Calculated properties

## PdAs2O6 (P-31m), +0.5% biaxial strain in the (10-10) plane
AM05 results
N(E) within ~0.2 eV of E_F: 0.446 states/eV per atom